compound & symmetry & case & theory & remark & result \\
\hline
Ni2CuIn5 & Imm2, no. 44 & - & SevenNet-l3i5 (machine-learned potential) & without LO-TO splitting & top optical phonon 222 cm⁻¹ \\
PdGe3P4 & I-42m, no. 121 & same cell size and shape as PdSi3P4 & SG4 & doubtful: the gap is so narrow that the bands may be crossed or inverted & calculated smallest direct gap 0.078 eV \\